Simulation summary

## In-Ga-Zn oxide (amorphous, 2:1:3 metal atomic ratio), In atom (bonded to 5 O; 2.32 Å from the defect) at interstitial H (charge -1; as a hydroxyl; nearest metals In at 2.3 Å, In at 2.5 Å, Zn at 2.5 Å, Zn at 2.6 Å and Zn at 2.7 Å)
DFT (r2SCAN) results
remark: such values missed their lab check, which had only other elements; a learned potential made the glass; metals trap two of the electrons, and in HSE06 such forms are almost never as stable as charge +1
quadrupole coupling constant C_Q of ¹¹⁵In: 127 MHz
asymmetry η_Q of the quadrupole coupling tensor: 0.56

## isolated Zn adatom on monolayer-H-covered diamond(111), one H bonded to each top C atom
DFT (PBEsol) results
remark: the same calculation in r2SCAN+rVV10 missed its lab check on metal adatoms
adsorption energy relative to the free atom (negative = bound): -0.062 eV

## Mg,W co-doped antipolar orthorhombic Pbca HfO2 with 3.12% Mg and 3.12% W on the cation sites, zero pressure, one Hf30MgWO64 SQS
DFT (LDA) results
remark: not checked against measurements
ΔE relative to the polar Pca2_1 phase: -18.8 meV per formula unit

## niobium (110) surface, bare before adsorption, with 4.3 × 10¹⁴ Br atoms/cm² adsorbed, reaction 1/2 Br2(g) → Br(surface), 0.92 nm² supercell
RPBE//r2SCAN+rVV10 results
remark: r2SCAN+rVV10 missed its lab check
mean ΔE_rxn from zero up to this coverage: -2.67 eV
interval-averaged reaction energy (coverage from 3.3/nm² to the current coverage): -2.41 eV